DFT-PBEsol gives monoclinic Cu4Au3Rh (C2/m, no. 12) (remark: doubtful: it relaxed to a cell whose proportions differ from the given one's by over 8%) a density of states within about 0.2 eV of the Fermi energy of 0.327 states/eV per atom, a Voigt–Reuss–Hill shear modulus of 52.69 GPa, a Hill-averaged Young's modulus of 144.3 GPa, an elastic stiffness coefficient c11 of 256.8 GPa, an elastic stiffness coefficient c12 of 131.6 GPa and an elastic stiffness coefficient c13 of 172.5 GPa.

DFT-HSE06 gives LaIr2In2 (I4/mmm) a density of states within about 0.2 eV of the Fermi energy of 0.560 states/eV per atom.

optB88-vdW predicts that tetragonal Al2ScSi (I-4m2, no. 119) has a density of states within about 0.2 eV of the Fermi energy of 0.354 states/eV per atom and a mean Fermi velocity ⟨v_F⟩ of 6.200 10⁵ m/s.

DFT-HSE06 gives a (100)-oriented surface of tetragonal Sn2Pd2Y (P4/nmm, no. 129) (film thickness 4.4 Å) a density of states within about 0.2 eV of the Fermi energy of 0.412 states/eV per atom.

DFT-r2SCAN gives a (110)-oriented surface of tetragonal Ni3Pd2PtFe4 (P4mm, no. 99) (film thickness 5.5 Å) a density of states within about 0.2 eV of the Fermi energy of 0.715 states/eV per atom, a spin polarization near the Fermi level of -50.30 % and a largest local spin magnetic moment μ_spin of 3.370 Bohr magnetons.

SOGGA gives a (001) film of NbNi3 (about 14 Å thick, with Ta for the outermost Nb) a density of states within about 0.2 eV of the Fermi energy of 0.633 states/eV per atom.

DFT-HSE06 gives a (110)-oriented surface of tetragonal In5YLa4 (P4/mmm, no. 123) (film thickness 5.4 Å) a density of states within about 0.2 eV of the Fermi energy of 0.645 states/eV per atom.

EV93 predicts that tetragonal Zn3AuCa (I4mm, no. 107) has a density of states within about 0.2 eV of the Fermi energy of 0.456 states/eV per atom.

DFT-PBEsol gives a (0001)-oriented surface of rhombohedral NiCo2V (R-3m, no. 166) (film thickness 6.0 Å) (remark: doubtful) a density of states within about 0.2 eV of the Fermi energy of 1.079 states/eV per atom, a spin polarization near the Fermi level of -69.15 % and a largest local spin magnetic moment μ_spin of 1.091 Bohr magnetons.

DFT-HSE06 gives tetragonal PdLaGeP (P4/nmm, no. 129) a density of states within about 0.2 eV of the Fermi energy of 0.373 states/eV per atom.

r²SCAN+D3(BJ)-ATM gives a (100)-oriented surface of orthorhombic GaPd2Y (Pnma, no. 62) (film thickness 10.9 Å) a density of states within about 0.2 eV of the Fermi energy of 0.576 states/eV per atom.

DFT-HSE06 predicts that a (110)-oriented surface of cubic ZnCoY2 (Fm-3m, no. 225) (film thickness 7.2 Å) has a density of states within about 0.2 eV of the Fermi energy of 0.696 states/eV per atom.

DFT-PBEsol predicts that a (0001) thin film of Zn2PdMg4 (with a thickness of about 7 Å, orientation given in the ordered crystal's own axes) has a density of states within about 0.2 eV of the Fermi energy of 0.412 states/eV per atom.

SOGGA gives a (001)-oriented surface of monoclinic Nb2O2F3 (C2/c, no. 15) (film thickness 5.4 Å) a density of states within about 0.2 eV of the Fermi energy of 0.375 states/eV per atom.

DFT-HSE06 predicts that the (11-20) surface of Ti3CoS6 (R-3) (5.7 Å film) has a density of states within about 0.2 eV of the Fermi energy of 0.275 states/eV per atom.

TM predicts that a (100)-oriented surface of orthorhombic RuWV4 (Cmmm, no. 65) (film thickness 4.2 Å) has a density of states within about 0.2 eV of the Fermi energy of 1.447 states/eV per atom.

TASK gives a (010)-oriented surface of orthorhombic VTi2Si3 (Amm2, no. 38) (film thickness 5.6 Å) a density of states within about 0.2 eV of the Fermi energy of 0.577 states/eV per atom.

DFT-HSE06 gives the (101) surface of SrGa6 (P4/nbm) (11.9 Å film) a density of states within about 0.2 eV of the Fermi energy of 0.274 states/eV per atom.

DFT-HSE06 predicts that tetragonal PtLaBN (P4/nmm, no. 129) has a density of states within about 0.2 eV of the Fermi energy of 0.231 states/eV per atom.

DFT-r2SCAN predicts that a (11-20)-oriented surface of rhombohedral FeCuSb (R3m, no. 160) (film thickness 6.1 Å) (remark: doubtful: the cells may differ in a second way, such as a distortion that only some of them made, so their differences needn't come from the stated change) has a density of states within about 0.2 eV of the Fermi energy of 0.311 states/eV per atom, a spin polarization near the Fermi level of -22.09 % and a largest local spin magnetic moment μ_spin of 2.852 Bohr magnetons.

optPBE-vdW predicts that a (010)-oriented surface of orthorhombic OsPuB4 (Cmmm, no. 65) (film thickness 9.4 Å) (remark: not the ground state) has a density of states within about 0.2 eV of the Fermi energy of 0.985 states/eV per atom, a spin polarization near the Fermi level of 77.08 % and a largest local spin magnetic moment μ_spin of 4.643 Bohr magnetons.

DFT-PBEsol predicts that the (11-20) surface of BaCa2Mg2In2 (R-3m) (12.7 Å film) has a density of states within about 0.2 eV of the Fermi energy of 0.869 states/eV per atom.

DFT-r2SCAN gives a (010)-oriented surface of monoclinic IrY2Si2 (C2/m, no. 12) (film thickness 8.3 Å) a density of states within about 0.2 eV of the Fermi energy of 0.571 states/eV per atom.

DFT (LDA) gives a (10-10)-oriented surface of hexagonal Ga2Ir (P-62m, no. 189) (film thickness 12.3 Å) a density of states within about 0.2 eV of the Fermi energy of 0.442 states/eV per atom.

DFT-r2SCAN gives a (101) thin film of InAu2 (with a thickness of about 9 Å) (remark: doubtful) a density of states within about 0.2 eV of the Fermi energy of 0.349 states/eV per atom.

TM predicts that a (10-10)-oriented surface of trigonal Fe3CrSb4 (P-3m1, no. 164) (film thickness 3.4 Å) has a density of states within about 0.2 eV of the Fermi energy of 0.606 states/eV per atom, a spin polarization near the Fermi level of -51.86 % and a largest local spin magnetic moment μ_spin of 3.624 Bohr magnetons.

DFT (LDA) gives InSn3Se4 (P4/mmm) a density of states within about 0.2 eV of the Fermi energy of 0.214 states/eV per atom.

DFT-r2SCAN gives a (110)-oriented surface of tetragonal Al3Ni2Ta (P4/mmm, no. 123) (film thickness 8.1 Å) a density of states within about 0.2 eV of the Fermi energy of 0.584 states/eV per atom.

TM gives the (111) surface of WMo (Fd-3m) (7.3 Å film) a density of states within about 0.2 eV of the Fermi energy of 0.801 states/eV per atom.

DFT-PBEsol predicts that a (110)-oriented surface of tetragonal AlGa4Ni5 (P4/mmm, no. 123) (film thickness 6.1 Å) has a density of states within about 0.2 eV of the Fermi energy of 0.600 states/eV per atom.

DFT-PBEsol predicts that a (10-10)-oriented surface of ZrNiAl-type SnPdLa (film thickness 6.6 Å) (remark: doubtful) has a density of states within about 0.2 eV of the Fermi energy of 0.791 states/eV per atom.

DFT-r2SCAN predicts that a (110) film of PdAl (about 10 Å thick, with Ga for the outermost Al) (remark: doubtful) has a density of states within about 0.2 eV of the Fermi energy of 0.415 states/eV per atom.